Simulation summary

We ran r2SCAN+SOC on barium trisulfide (BaS3) (Aea2) and found that its formation energy is -1.28 eV per atom.
When the neutral barium vacancy (VBa) in Ba2PI (R-3m) (28 atoms per supercell) is calculated with DFT (r2SCAN), the net spin moment of the cell is 2 μB.
When the (11-20) facet of PbSnPo2 (R-3m) (9.2 Å thick) is calculated with HISS, the calculated band gap is 0.84 eV.
We ran PET-OMat-S (machine-learned potential) on a neutral zinc antisite on the vanadium site (Zn_{V}) in VZn2Ga (P4/mmm) (32-atom host supercell, chemical potentials taken from the elemental phases) and found that its formation energy is 1.41 eV.
When the (100) facet of CeRuSi3 (I4mm) (4.1 Å thick) is calculated with DFT (r2SCAN), the work function is 4.29 eV.
We ran r2SCAN+SOC on the (010) facet of Ca2AuGa (Amm2) (6.1 Å thick) and found that its density of states within about 0.2 eV of the Fermi level is 0.767 states/eV per atom.
We ran hybrid DFT (HSE06) on the (110) surface of Mg2PtSn (P4/mmm) (4.4 Å film) (remark: doubtful: it includes the strain energy of another functional's geometry) and found that its surface energy is 0.83 J/m².
When Pb2ScBiO6 (R-3) is calculated with DFT (PBEsol), the highest zone-centre vibration of the computed cell is 673.3 cm⁻¹.
We ran DFT (r2SCAN) on a neutral magnesium antisite on the aluminum site (MgAl) in MgY3Pd2CuAl2 (Amm2) (36-atom host supercell, chemical potentials taken from the elemental phases) and found that its formation energy is 0.74 eV.
When Ti3AlCu12 (Fmm2) is calculated with EAM (force field), the transverse speed of sound in a polycrystal is 1.956 km/s and the elastic Debye temperature is 275.1 K.
We ran DFT (r2SCAN) on CdHg4Se3S2 (P1) and found that its mean distance from S to its 4 nearest neighbours is 2.574 Å.
When the (110) facet of Ta2WC3 (I4/mmm) (8.8 Å thick) is calculated with hybrid DFT (HSE06), the density of states within about 0.2 eV of the Fermi level is 0.356 states/eV per atom.
When Sn substituting for In (site 4 of 4) in In4Se3S (Pmm2) (1 in 16) is calculated with SOGGA (remark: doubtful: the moment doesn't fit the electron count, so bands are partly filled on this k-mesh), the net spin moment of the cell is 0.556 μB and the largest spin moment on one atom is 0.090 μB.
When iron on the silicon site (FeSi) (next to 8 Mo and 2 Si) in pentamolybdenum trisilicide (Mo5Si3) (C2/c) (substitution level 1/12) is calculated with hybrid DFT (HSE06), the substitution energy is 2.72 eV.
We ran DFT (r2SCAN) on the (110) facet of Zr4Ag (I4/m) (10.0 Å thick) and found that its surface energy is 2.23 J/m².
We ran HISS+SOC on a two-dimensional crystal of WMo2S4Te2 (Cm) (2-layer-thick film) and found that its ionization potential is 5.53 eV.